{"compound": "tetragonal Al4CoPr2Si2", "space_group": "I4/mmm, tetragonal", "method": "r²SCAN", "volume per atom [Å^3/atom]": 19}
{"compound": "tetragonal AlAg3", "space_group": "P4/nmm, tetragonal", "system": "(001) facet", "method": "r²SCAN", "electron work function [eV]": 4.1}